First-principles data

crystal; symmetry; system; theory; remark; result
RhAl; Pm-3m, #221; solute Cr atoms, rich limits from the elemental reference phases or the onset of spontaneous vacancy formation, neglecting secondary compound phases; r²SCAN; "this method missed its lab check; this route is in doubt"; "equilibrium Ea for Rh-vacancy-assisted diffusion from the ground-state site, Rh-rich 7.57 eV; equilibrium activation energy for diffusion by the Rh vacancy mechanism, relative to its most stable site (Al-rich limit) 3.55 eV"
RhSi; Pnma, #62; solute Ti atoms, rich limits from the elemental reference phases or the onset of spontaneous vacancy formation, neglecting secondary compound phases; RPBE on r2SCAN geometries; "the same calculation in r2SCAN missed its lab check; this route is in doubt"; "equilibrium Ea for Rh-vacancy-assisted diffusion from the ground-state site, Rh-rich 6.77 eV; equilibrium activation energy for diffusion by the Rh vacancy mechanism, relative to its most stable site (Si-rich limit) 3.60 eV"